Computed values

Crystal & Space group & expt. & Functional & Shear modulus [GPa] & Young's modulus [GPa] \\
\hline
AlSc₂Si & Amm2 & - & r2SCAN & 59 & 145 \\
Ni₆ScGe₆ & P6/mmm & - & r2SCAN & 76 & 196 \\
SnTi₃C₂ MAX phase & P6₃/mmc & Young's modulus 245 GPa (312 MAX phase, polycrystal, 3 mN load, grains in multiphase sample, histogram peak, nanoindentation) & r2SCAN & 123 & 297 \\
Mn2Pd3 & I4/mmm & - & r2SCAN & 63 & 166 \\